arsenic dangling bond backed by one indium and two gallium atoms in the vicinity of the Al2O3/In0.5Ga0.5As(110) interface, 1.0 Å into the In0.5Ga0.5As from interface 2, lower (110) face of In0.5Ga0.5As against Al2O3 / HISS (remark: one site in one model; the same calculation in HSE06 failed its lab check on Si and SiC) / (0/-1) charge transition level above the VBM of In0.5Ga0.5As 0.01 eV